Calculated properties

| crystal | system | method | remark | result |
|---|---|---|---|---|
| amorphous In-Ga-Zn oxide (In:Ga:Zn = 1:1:2) | In atom (bonded to 5 O at 2.04 to 2.25 Å), defect-free, quenched sample 1 | HSE06 on r2SCAN geometries | such values missed their lab check, which had only other elements; a learned potential made the glass; the sign means little, as η is near 1 | quadrupole coupling constant C_Q of ¹¹⁵In -187 MHz |
| amorphous InGaZnO4 (cooled at 270 K/ps) | In atom (with a share of the trapped electrons; neighbours O at 2.16, 2.22, 2.23 and 2.34 Å; nearest metal Zn at 2.61 Å; 1.88 Å from the defect) at an O vacancy holding one H (charge -1; as H on metal; the missing O was bonded to 2 In and 1 Ga; nearest metals Zn at 1.5 Å, In at 1.9 Å, Zn at 2.1 Å, Zn at 2.6 Å and Ga at 3.0 Å) | r²SCAN | such values missed their lab check, which had only other elements; a learned potential made the glass; metals trap two of the electrons, and in HSE06 such forms are almost never as stable as charge +1; includes a lasting rearrangement of the glass | quadrupole coupling constant C_Q of ¹¹⁵In -383 MHz; quadrupolar asymmetry parameter η_Q 0.49 |